Computed values

[CCSD(T)//ωB97X-D3(BJ)] gas-phase electron-impact dissociative ionization SbOF₃ + e⁻ → F⁺ + SbOF₂ + 2e⁻ (remark: not checked against measurements): thermochemical threshold energy at 0 K = 21.33 eV
[r2SCAN+rVV10] Co bulk crystal in P63/mmc, etch reaction Co(s) + 4 CO(g) → Co(CO)4(g): overall reaction energy per atom removed = -2.29 eV
[CCSD(T)//ωB97X-D3(BJ)] gas-phase dissociation AlCl(NHtBu) → AlCl + NHtBu (remark: not checked against measurements): bond dissociation energy at 0 K = 2.23 eV
[a collision-limit estimate on r2SCAN-D4//PBE0-D3(BJ)] gas-phase reaction Ir(thd)(chd) → Ir(chd) + thd, chd: 1,3-cyclohexadiene, thd: 2,2,6,6-tetramethyl-3,5-heptanedionato (remark: not checked against measurements): log10 of an upper bound on the high-pressure rate constant in s⁻¹ (200 °C) = -33.2, log10 of an upper bound on the high-pressure rate constant in s⁻¹ (300 °C) = -23.4, log10 of an upper bound on the high-pressure rate constant in s⁻¹ (400 °C) = -16.6
[RPBE] Si in Fd-3m, under a constant hydrostatic tension of 2 GPa, in tension along [111], other stresses relaxed, stress and strain counted from the hydrostatic state (remark: not checked against measurements): ideal tensile strength (first peak of the true stress) = 16.1 GPa, engineering tensile strain at the peak stress = 17.5 %
[optB88-vdW//r2SCAN+rVV10] amorphous Al2O3 with 7.2 OH per nm², reaction O-H* + Si2H6 → O-SiH2(SiH3)* + H2, 1.11 nm² cell (remark: not checked against measurements; includes a surface proton's move; one patch of a glass that a learned potential made; the slab has a lower form): reaction energy (from the separated reactants to the adsorbed products) = -0.62 eV, reaction energy (from the separated reactants to the separated products) = -0.52 eV, reaction energy (from the separated reactants to the separated products, with the surface annealed) = -1.23 eV, desorption energy of the gaseous product = 0.10 eV
[r2SCAN ΔSCF on r2SCAN+rVV10 geometries] clean amorphous InGaZnO₄ surface, C atom (bonded to 3 H and Si; one of 3 alike) of intact adsorbed SiHMe3, areal coverage of 0.86 per square nanometer (remark: its lab check passed, but had no case like this; one small patch, and a learned potential made the glass; at best metastable, as a reacted form is lower): core-level C 1s binding energy (from the vacuum level of the adsorbate-free surface, calibrated to one measured line) = 290.07 eV
[HSE06 on r2SCAN+rVV10 geometries] vacancy-compensated antipolar Pbca-ZrO₂ (6.25 cation% La, 3.12 cation% Ge, 1.56% of O sites vacant), stress-free, Zr₂₉La₂GeO₆₃ SQS supercell, one configuration (remark: not checked against measurements): highest filled level relative to the polar Pca21 phase's (aligned at the anions) = -0.07 eV, lowest empty level relative to the polar Pca21 phase's (aligned at the anions) = -0.23 eV
[r2SCAN+rVV10 with HSE06 band edges] h-BN in P63/mmc, interstitial Ag, in the growth that favours it most, with chemical potentials relative to the elements of 0 eV for Ag (remark: a lower state may be missing; not checked against measurements): formation energy with Fermi level at valence band top (charge +1) = 1.09 eV, formation energy with Fermi level at valence band top (charge 0) = 5.10 eV, formation energy with Fermi level at valence band top (charge -1) = 9.46 eV, formation energy with Fermi level in mid gap = 3.85 eV
[DD-RSH-CAM + a hydrogenic model with r2SCAN's band mass] wurtzite CdSe in P63mc, Ga on Cd's site (remark: spin-orbit coupling matters here, and is left out; this method missed its lab check): transition level above valence band (+1/0) = 2.09 eV, transition level below conduction band (+1/0) = 0.02 eV
[PBE0-D3(BJ) on r2SCAN+rVV10 geometries] a-Si:H supercell of composition H₁₂Si₁₀₈ (hydrogen atomic fraction 10%), one NO molecule, lowest-energy interstitial site of one cell, centre 2.22 Å from the nearest pristine host atom, shortest contact with the host N···H 2.40 Å (remark: not checked against measurements; a learned potential made the glass; the search can miss sites where the gas takes an electron or reacts; for the intact gas, which may also react with the glass): solution energy (from the free gas, negative if bound) = -0.02 eV
[PBEsol ΔSCF on r2SCAN+rVV10 geometries] bare (100) face of MgO, F atom (bonded to 4 Mg of the surface) of reacted F2 (split into 2 × F (on Mg)), areal coverage of 0.71 per square nanometer (remark: its lab check passed, but had no case like this; other products may be lower): core-level F 1s binding energy (from the vacuum level of the adsorbate-free surface, calibrated to one measured line) = 689.80 eV
[PBEsol on rescaled r2SCAN geometries] Cu in Fm-3m, free-standing 0.72 nm thick (100) film, 4 atomic layers, with 7.8 H atoms/nm² adsorbed in an ordered layer on the top face, 300 K, current along [001] (remark: not checked against measurements): ballistic conductance per width (Fermi level shifted by -0.2 eV) = 7.09 G₀/nm, ballistic conductance per width (Fermi level shifted by -0.1 eV) = 5.83 G₀/nm, ballistic conductance per width (Fermi level shifted by +0.1 eV) = 6.39 G₀/nm, ballistic conductance per width (Fermi level shifted by +0.2 eV) = 6.11 G₀/nm
[HSEsol] wurtzite ZnO in P6₃mc, no. 186, V_{Zn} center, lowest-energy structure taken separately for each charge (remark: not checked against measurements): lowest principal value of the elastic dipole (positive if it expands the crystal) (charge 0) = 2.4 eV, middle principal value of the elastic dipole (positive if it expands the crystal) (charge 0) = 3.4 eV, highest principal value of the elastic dipole (positive if it expands the crystal) (charge 0) = 3.4 eV
[r2SCAN on r2SCAN+rVV10 geometries] SiOₓ glass (x = 1.5, simulated as Si₄₄O₆₆), reaction Si-Si + HF → Si-F + H-Si of one molecule with one Si-Si bond, at one representative 2.32 Å bond, attacked Si coordinated to 3 O and 1 Si, leaving Si coordinated to 2 O and 2 Si at 97°, 109° and 130° to that bond (remark: the same calculation in r2SCAN+rVV10 missed its lab check on reaction energies; the glass is a bond-switching model): reaction energy (from the free gas and the empty glass, negative if favourable) = -0.48 eV
[r2SCAN+rVV10 with HSE06 band edges] As2 Se3 in C2/m, no. 12, Tiᵢ center (remark: a lower state may be missing; the guest may have taken a host atom's site; less sure for a partly filled d or f shell; a charge may not be stable; this method missed its lab check): transition level above valence band (+4/+3) = 0.36 eV, transition level below conduction band (+4/+3) = 0.70 eV, transition level above valence band (+3/+2) = 0.38 eV, transition level below conduction band (+3/+2) = 0.68 eV
[r2SCAN meta-GGA] amorphous In-Zn oxide (In:Zn = 1:1), O atom (of a hydroxyl; neighbours Zn at 1.97 Å (which has 4 O), Zn at 2.06 Å (4 O), Zn at 2.46 Å (5 O); H at 1.024 Å; 1.02 Å from the defect) at interstitial H (charge +1; as a hydroxyl; nearest metals Zn at 2.2 Å, Zn at 2.3 Å, In at 2.4 Å, Zn at 2.8 Å and In at 2.9 Å) (remark: such values missed their lab check; a learned potential made the glass): quadrupole coupling C_Q of ¹⁷O = 3.04 MHz, field-gradient asymmetry η = 0.62
[DFT (PBEsol)] wurtzite AlN with Mg on 8.33% of the cation sites and Si on 8.33% of the cation sites, (0001) film at +1% biaxial strain, one quasi-random Al40Mg4Si4N48 cell, single domain (remark: not checked against measurements): elastic constant C11 = 345 GPa, elastic constant C12 = 119 GPa, elastic constant C13 = 104 GPa, elastic constant C33 = 306 GPa, elastic constant C44 = 110 GPa
[RPBE//rev-vdW-DF2] elementary step TiF₃* → TiF₂* + F* over the silicon-terminated (021) facet of C49-phase TiSi₂ (axis convention a < c < b) (remark: the surface itself rearranges): activation barrier from the adsorbed reactant = 0.60 eV
[LAK on r2SCAN geometries] bulk InP (F-43m) in which 3.12% of the phosphorus sites are occupied by carbon (impurity density 6.1×10²⁰ cm⁻³), periodically repeated neutral impurity, at the pure host's r2SCAN+rVV10 lattice constants, SOC not included (remark: not checked against measurements): band velocity relative to the undoped band's (corrected for the array's band folding, at the Fermi surface) = 0.97, spectral weight kept by the unfolded band (at the Fermi surface) = 98 %, share of the band on C (at the Fermi surface) = 3.2 %, share of the band on the replaced atom before doping (at the Fermi surface) = 2.3 %
[r2SCAN meta-GGA] amorphous mixed oxide of indium, gallium and zinc in the atomic proportions 1:1:2, O atom (bonded to 1 In, 1 Ga and 1 Zn; 2.63 Å from the defect) at interstitial H (charge -1; as a hydroxyl; nearest metals Ga at 2.4 Å, In at 2.6 Å, Zn at 2.9 Å, Ga at 3.1 Å and Ga at 3.3 Å) (remark: such values missed their lab check; a learned potential made the glass; metals trap two of the electrons, and in HSE06 such forms are almost never as stable as charge +1; includes a lasting rearrangement of the glass): quadrupole coupling C_Q of ¹⁷O = 5.97 MHz, field-gradient asymmetry η = 0.22
[r2SCAN+rVV10] clean (110) surface of tungsten, reaction Mo(MeCp)(CO)2(NO) → Mo(MeCp)(CO)(NO)* + CO* (Mo(MeCp)(CO)2(NO) = dicarbonyl(methylcyclopentadienyl)(nitrosyl)molybdenum), supercell area of 1.13 nm² (remark: this method missed its lab check on barriers; the adsorbed molecule has a nearly broken bond): activation barrier (from the adsorbed state) = 0.46 eV
[ωB97X-D3(BJ)] reactant complex of the gas-phase ligand exchange Ni(CH2CHCH2)Cp + AlH3 → NiH(CH2CHCH2) + AlH2Cp, calculated as a singlet: Al-C distance (bond that the reaction forms) = 2.77 Å, Al-C Mayer bond order (bond that the reaction forms) = 0.30
[r2SCAN+rVV10] HfF4(100) with one added HfF4 unit, ligand transfer F* + SiCl4 → Cl* + SiFCl3, which hands Cl to the added Hf atom (originally bonded to 6 F), 1.52 nm² cell: Cl-Hf distance at the transition state (a bond that the reaction forms) = 2.53 Å, Si-F distance at the transition state (a bond that the reaction forms) = 1.84 Å, Si-Cl distance at the transition state (a bond that the reaction breaks) = 2.32 Å, F-Hf distance at the transition state (a bond that the reaction breaks) = 2.09 Å, lower bound on the transition state's imaginary frequency = 51 cm-1
[scalar-relativistic r2SCAN] neutral V atom interacting with a neutral Ga atom in vacuum, lowest unrestricted SCF solution located: expectation value of S² (2 Å apart) = 12, expectation value of S² (2.2 Å apart) = 12
[RPBE on r2SCAN+rVV10 geometries] one Ni atom on free-standing graphene with a six-atom hole (one ring) whose 6 rim atoms are replaced by O (remark: the same calculation in r2SCAN+rVV10 missed its lab check): binding energy (at its deepest site, against the free atom, positive if bound) = 0.73 eV, energy relative to an adatom on the pristine sheet (at its deepest site) = 0.02 eV
[HSE06 hybrid DFT] bixbyite In₂O₃, Al_{In} center, indium site of S₆ point symmetry, uncharged defect: distance from Al to O (the 6 nearest O) = 1.99 Å, stretching force constant between Al and O (the 6 nearest O) = 0.6 eV/Å²
[HSE06 hybrid DFT] Er-doped m-Hf₀.₅Zr₀.₅O₂ (P21/c), 6.25 cat% Er, with 1.56% compensating O vacancies, stress-free, Hf₁₅Zr₁₅Er₂O₆₃ SQS supercell, one configuration (remark: not checked against measurements): mean optical permittivity = 4.32
[ωB97M-V//ωB97X-D3(BJ)] gaseous SeMeBr, name: bromo(methyl)selenium: Br 4p share of the extra electron's orbital in the relaxed anion = 50 %, Se 4p share of the extra electron's orbital in the relaxed anion = 46 %, root-mean-square radius of the extra electron's orbital in the relaxed anion = 2.2 Å
[r2SCAN meta-GGA] 4H-SiC, Mgᵢ center, 4H, q = +2: on-site force constant of Mg (softest direction) = 17.6 eV/Å², on-site force constant of Mg (intermediate direction) = 25.8 eV/Å², on-site force constant of Mg (stiffest direction) = 25.8 eV/Å²
[LAK on r2SCAN geometries] amorphous mixed oxide of indium, gallium and zinc in the atomic proportions 4:2:3, Zn atom (bonded to 5 O; 3.65 Å from the defect) at an O vacancy (charge +2; the missing O was bonded to 4 In; nearest metals In at 2.3 Å, In at 2.3 Å, In at 2.6 Å, In at 2.6 Å and In at 3.3 Å) (remark: such values missed their lab check; a learned potential made the glass): quadrupole coupling C_Q of ⁶⁷Zn = 9.7 MHz
[HISS + transition-state theory with a kT/h prefactor] non-defective Si–O linkage near the a-SiO₂/a-InGaZnO₄ heterointerface (model 2), 0.8 Å into the amorphous SiO2 from interface 2, total charge 0, reaction: Si-O + H2 → Si-H + H-O (remark: one path at one site in one model; an end point may not be fully relaxed; more than one step, with one saddle converged; not checked against measurements): log10 of the zero-point-corrected reverse rate per second (at 125 °C) = 9.7, log10 of the zero-point-corrected reverse rate per second (at 400 °C) = 11.2